Calculations on the sillenite Bi12SiO20 (110)/trigonal Ag2BaS2 (10-11) interface with r2SCAN+rVV10 with HSE06 band edges yield a VBM of Bi12SiO20 relative to Ag2BaS2 of -1.12 eV. Calculations on the tetragonal AlGaAs2 (112) [zincblende (110)]/cubic ScN (100) interface with r2SCAN+rVV10 with HSE06 band edges yield a VBM of AlGaAs2 relative to ScN of 0.53 eV and a CBM of AlGaAs2 relative to ScN of 1.36 eV. With r2SCAN+rVV10 with HSE06 band edges, we obtain for the orthorhombic ScAlN2 (010) [wurtzite (10-10)]/cubic BP (100) interface a VBM of ScAlN2 relative to BP of -2.90 eV and a CBM of ScAlN2 relative to BP of -0.64 eV. Calculations on the trigonal BaMg2P2 (0001)/hexagonal WS2 (0001) interface with r2SCAN+rVV10 with HSE06 band edges yield a VBM of BaMg2P2 relative to WS2 of 0.96 eV and a CBM of BaMg2P2 relative to WS2 of 1.21 eV. Calculations on the trigonal SrGeTeO6 (11-20)/rhombohedral PrAlO3 (10-11) interface with r2SCAN+rVV10 with HSE06 band edges (remark: 4f levels left out) yield a VBM of SrGeTeO6 relative to PrAlO3 of -2.36 eV and a CBM of SrGeTeO6 relative to PrAlO3 of -2.55 eV. With r2SCAN+rVV10 with HSE06 band edges, we obtain for the tetragonal Cu2ZnGeSe4 (103)/loellingite FeAs2 (010) interface a VBM of Cu2ZnGeSe4 relative to FeAs2 of 0.38 eV and a CBM of Cu2ZnGeSe4 relative to FeAs2 of -0.15 eV. Calculations on the orthorhombic Ag2SO4 (011)/cubic CdTe (110) interface with r2SCAN+rVV10 with HSE06 band edges yield a VBM of Ag2SO4 relative to CdTe of -0.81 eV and a CBM of Ag2SO4 relative to CdTe of 1.06 eV. Calculations on the orthorhombic RuP2 (010)/trigonal Mg4Ta2O9 (0001) interface with r2SCAN+rVV10 with HSE06 band edges yield a VBM of RuP2 relative to Mg4Ta2O9 of 0.38 eV and a CBM of RuP2 relative to Mg4Ta2O9 of -4.46 eV. Calculations on the perovskite YScO3 (100)/fluorite CaF2 (110) interface with r2SCAN+rVV10 with HSE06 band edges yield a VBM of YScO3 relative to CaF2 of 3.58 eV and a CBM of YScO3 relative to CaF2 of 0.39 eV. With r2SCAN+rVV10 with dielectric-dependent hybrid r2SCAN band edges, we obtain for the tetragonal CdGeAs2 (100)/tetragonal CdSnP2 (100) interface, fit 3 (remark: not checked against measurements) a VBM of CdGeAs2 relative to CdSnP2 of 0.41 eV and a CBM of CdGeAs2 relative to CdSnP2 of -0.43 eV. Calculations on the hexagonal Na3Sb (10-10)/trigonal Ge2As2Te5 (0001) interface with r2SCAN+rVV10 with HSE06 band edges yield a VBM of Na3Sb relative to Ge2As2Te5 of 0.16 eV and a CBM of Na3Sb relative to Ge2As2Te5 of 0.60 eV. With r2SCAN+rVV10 with HSE06 band edges, we obtain for the hexagonal MoSe2 (0001)/tetragonal AlGaAs2 (112) [zincblende (110)] interface a VBM of MoSe2 relative to AlGaAs2 of 0.19 eV and a CBM of MoSe2 relative to AlGaAs2 of -0.16 eV.